Formula	Symmetry	Functional	Formation energy from the elements [eV/atom]
Ta₄Nb₃HfGe₄	Amm2, orthorhombic	r2SCAN	-0.45